Calculated properties

r²SCAN predicts that Ag6V2F9 [C2/c] (remark: the magnetic order is undecided) has a maximum local magnetic moment of 1.32 μB, a volume magnetization μ0M of 0.17 T, a magnitude of the spin polarisation of the Fermi-level density of states of 78 % and an energy advantage of parallel spin alignment over the best alternative arrangement of 1 meV per magnetic atom.
HSE06+D3 gives TlTaO4 [I4_1/a, tetragonal] a calculated smallest valence-to-conduction band separation at the same k-point of 3.28 eV, a crystallographic density Dx of 10.54 g/cm^3 and an energy above the convex hull of competing phases of 96 meV/atom.
r²SCAN predicts that LaPdAs [P63/mmc] has a DOS(EF)/(mean DOS on the emptier side) of 0.36 and an average density of states on the emptier side of 0.32 per eV per atom.
r²SCAN predicts that Ce2AlCrO6 [Fm-3m, cubic] has a net spin moment of 0.1 μ_B/atom.
r2SCAN+rVV10 gives TlSbSe2 [P-1, triclinic] a formation energy from the elements of -0.4 eV/atom.
PBE predicts that Sc3TiVSi5 [Ama2, orthorhombic] has a V/N of 16 Å³ per atom.
r2SCAN+rVV10 gives RbCuSc2Se4 [Cmcm] (remark: the crystal is unstable) an energy to release solid Se of 0.11 eV per Se atom.
r2SCAN+rVV10 predicts that KVWBr6 [R3, rhombohedral] has a maximum local magnetic moment of 2.60 μB and a volume magnetization μ0M of 0.00 T.